First-principles data

PdSn₄As₂ [C2/m, monoclinic], 119Sn nuclear gamma resonance (NGR) spectrum; r2SCAN+rVV10; average isomer shift relative to CaSnO₃ or SnO₂: 2.36 mm/s
AlSnS2 [C2/c], 119Sn Mössbauer spectrum; r2SCAN+rVV10; average isomer shift relative to CaSnO₃ or SnO₂: 3.14 mm/s
ordered In₃.₇₅Ga₀.₂₅Sn [P4/mmm, tetragonal], 119Sn nuclear gamma resonance (NGR) spectrum; r2SCAN; average isomer shift relative to CaSnO₃ or SnO₂: 2.83 mm/s
NbSn₅ [Pmma, orthorhombic], 119Sn nuclear gamma resonance (NGR) spectrum; r2SCAN; average isomer shift relative to CaSnO₃ or SnO₂: 2.36 mm/s
La₂Ni₃Sn₅ [Ibam, orthorhombic], 119Sn nuclear gamma resonance (NGR) spectrum; r2SCAN; average isomer shift relative to CaSnO₃ or SnO₂: 1.87 mm/s
TiNi₁₂Sn₃ [P4/mmm, tetragonal], 119Sn nuclear gamma resonance (NGR) spectrum; r2SCAN; average isomer shift relative to CaSnO₃ or SnO₂: 1.40 mm/s
YSn5 [Pmmn], 119Sn Mössbauer spectrum; r2SCAN; average isomer shift relative to CaSnO₃ or SnO₂: 2.52 mm/s
HfCo₄Sn₆ [I-42m, tetragonal], 119Sn nuclear gamma resonance (NGR) spectrum; r2SCAN; average isomer shift relative to CaSnO₃ or SnO₂: 1.82 mm/s
Sr₂PdPtSn₄ [Amm2, orthorhombic], 119Sn nuclear gamma resonance (NGR) spectrum; r2SCAN; average isomer shift relative to CaSnO₃ or SnO₂: 2.10 mm/s
ordered Zr₀.₅Ti₀.₅NiSn [Pm, monoclinic], 119Sn nuclear gamma resonance (NGR) spectrum; r2SCAN; average isomer shift relative to CaSnO₃ or SnO₂: 1.52 mm/s
Mg₇Sn₅ [C2/m, monoclinic], 119Sn nuclear gamma resonance (NGR) spectrum; r2SCAN; average isomer shift relative to CaSnO₃ or SnO₂: 2.11 mm/s
Ni₄Sn₃Sb₉ [Cm, monoclinic], 119Sn nuclear gamma resonance (NGR) spectrum; r2SCAN; average isomer shift relative to CaSnO₃ or SnO₂: 2.26 mm/s